## pyrochlore calcium pyrotantalate, Si-on-O substitution (Si_O) (next to 4 Ca), 1 out of 28
PBEsol results
substitution energy E_sub: 10.08 eV

## YPo in Fm-3m, cubic
LDA results
DOS near EF (about ±0.2 eV): 0.668 states/eV per atom
average electron speed at the Fermi level: 6.968 10⁵ m/s

## (10-10) MoCo5 surface in P-62m, hexagonal, 3.8 Å thick film
LDA results
total magnetic moment per atom: 1.04 Bohr magnetons per atom

## Cu10Sn5Te13I2 in P1, triclinic, far configuration
PET-MAD-S 1.6 (machine-learned potential) results
defect–defect interaction energy (negative if attractive): -0.029 eV

## Au6AgIn2, (100) film, about 9 Å thick, with Sn for the outermost In
PBEsol results
mean nearest-neighbor separation: 2.798 Å
vertical distance between the top and bottom atoms: 7.552 Å
substituent–host nearest-neighbor distance in the film: 2.795 Å

## B2 ruthenium aluminide in Pm-3m, cubic, Cu-on-Al substitution (Cu_Al), 1 out of 16
r2SCAN results
substitution energy E_sub: 2.39 eV

## (10-10) Pb5CdS6 surface in P-3m1, trigonal, 3.6 Å thick film
HSE06 results
surface energy σ: 0.38 J m-2

## La6GeTe3S2 in C2/m, monoclinic, Se-on-Te substitution (Se_Te) (site 2 of 2), 1 out of 9
r2SCAN results
substitution energy E_sub: -0.68 eV

## CaSb2F12, neutral F vacancy (site 5 of 6) in a sheet, 30-atom cell
r2SCAN results
computed maximum gap around the Fermi energy: 2.279 eV
computed HOMO-LUMO gap: 1.360 eV

## BaHg2 in Imma, (110) surface, 4.3 Å film
MACE-MPA-0 (machine-learned potential) results
surface energy σ: 0.41 J m-2

## SiBiTe3, neutral Te-on-Bi antisite in a sheet, 30-atom cell
r²SCAN+D4 results
work function φ: 4.18 eV

## Sr3Co2O4Cl2, (101)-oriented film, thickness ≈ 8 Å
HSE06 results
ionization potential: 4.48 eV